DFT results

- (0001) face of beta-Si$_{3}$N$_{4}$ carrying 6.0 NH$_{2}$ and 6.0 NH groups per square nanometer, etch step (*N)SiF3 + HCl(g) + NH3(g) → *NH + NH3(g) + SiClF3(g) (HCl breaking the last Si-N back bond, with NH3 as the proton's relay; once the site has reacted with 2 HF), 1.50 nm² cell: RPBE//r2SCAN+rVV10 (remark: not checked against measurements) reaction energy (from the separated reactants to the separated products) -0.73 eV, reaction energy (from the separated reactants to the adsorbed products, before desorption) -0.63 eV, desorption energy of both gaseous products -0.10 eV
- amorphous hydrogenated silicon carbonitride (a-SiCN:H) containing 21 at.% hydrogen (Si$_{46}$N$_{32}$C$_{26}$H$_{28}$ model), reaction Si-H + HBr → Si-Br + H2 of one molecule with one Si-H bond, at one 1.49 Å bond picked for a low transition state, with the attacked Si bonded to 1 H and 3 C, and the leaving H to 1 Si: r2SCAN+rVV10 (remark: this method missed its lab check on reaction energies; the glass is a bond-switching model; this glass's gap and easiest reactions may be those of defects) reaction energy (from the free gas and the empty glass, with the by-product removed to the gas, negative if favourable) -1.02 eV
- the reaction AlH(Me-amd)* → Al(Me-amd)* + H* on Al-terminated NiAl(100), Me-amd: N,N'-dimethylacetamidinate: RPBE//rev-vdW-DF2 (remark: this method puts whole depositions too far uphill) reaction energy (each species adsorbed separately) 0.01 eV
- reaction CH$_{3}$CH$_{2}$I* → CH$_{3}$CHI* + H* on Ru(0001) precovered with 1.3 DMBD per nm², 1.59 nm² cell, dmbd: 2,3-dimethylbutadiene: optB88-vdW//rev-vdW-DF2 (remark: not checked against measurements) reaction energy (each species adsorbed separately) 1.67 eV
- SiCl$_{3}$F* → SiCl$_{3}$* + F* on Si-terminated HfSi(210) (b < c < a): optB88-vdW//rev-vdW-DF2 (remark: not checked against measurements) reaction energy (each species adsorbed separately) -1.82 eV
- AlN(0001) surface with spectator H adatoms away from the reaction site, reaction OH* + H* → H2O(g) (recombinative desorption) at two neighbouring top atoms (Al-OH and Al-H), H on three top atoms in four, 1.00 nm² cell: ωB97M-V//r2SCAN+rVV10 (remark: not checked against measurements) reaction energy (to the separated products) 4.32 eV, reaction energy (to the adsorbed products, before desorption) 2.54 eV, desorption energy of the gaseous product 1.77 eV
- SiCl_ads → Cl_ads + Si_ads on the (100) surface of rhodium: rev-vdW-DF2 (remark: not checked against measurements) reaction energy (each species adsorbed separately) -0.25 eV
- non-crystalline CaMgSi$_{2}$O$_{6}$, reaction Mg-O + HF → Mg-F + H-O of one molecule with one Mg-O bond, at one 1.92 Å bond picked for a low transition state, with the attacked Mg bonded to 5 O, and the leaving O to 1 Si, 1 Mg and 1 Ca at angles of 119° and 131° to the bond: PBE0-D3(BJ) on r2SCAN+rVV10 geometries (remark: the same calculation in r2SCAN+rVV10 missed its lab check on reaction energies; a learned potential made the glass; other bonds change too; the search is unsure in glasses with a metal; the molecule falls apart with no barrier; the attacked bond doesn't fully break) reaction energy (from the free gas and the empty glass, negative if favourable) -1.35 eV
- GaF3(01-12) with one added GaF3 unit, ligand transfer F* + Si(CH3)4 → CH3* + SiF(CH3)3, which hands CH3 to the added Ga atom (originally bonded to 6 F), 2.01 nm² cell: RPBE//r2SCAN+rVV10 (remark: not checked against measurements; a surface atom is also pulled from its site; the product has a lower form) reaction energy (from the separated reactants to the separated products) -1.36 eV, desorption energy of the gaseous product 0.03 eV
- fluorinated (-111) surface of monoclinic ZrO$_{2}$ with 18.0 F atoms per nm², ligand transfer F* + AlCl(CH3)2 → Cl* + AlF(CH3)2, which hands Cl to a top Zr atom (originally bonded to 5 F and 3 O; already with 2 Cl in place of as many F), 1.33 nm² cell: r2SCAN+rVV10 (remark: not checked against measurements; the ligand ends on another atom; the starting surface has a lower form; the surface is metastable, as it has a lower form) reaction energy (from the most strongly bound state found to the separated products) 1.98 eV
- otherwise H-covered InN(0001), reaction SiH3* + H* → SiH4(g) (recombinative desorption) at two neighbouring top atoms (In-SiH3 and In-H), H on three top atoms in four, 1.30 nm² cell: r2SCAN+rVV10 (remark: not checked against measurements; its electronic state is in doubt) reaction energy (to the adsorbed products, before desorption) 0.66 eV, desorption energy of the gaseous product 0.49 eV
- Si(110), with one H on each top Si atom, etch step (*Si)(*SiH)SiI2 + I(g) → (*Si)SiI3 + *SiH• (I• breaking the Si-Si chain bond; once the site has reacted with 1 HI), 1.25 nm² cell: RPBE//r2SCAN+rVV10 (remark: not checked against measurements; other bonds change too; without the halogen atom's spin-orbit coupling) reaction energy (from the separated reactants to the product) -1.96 eV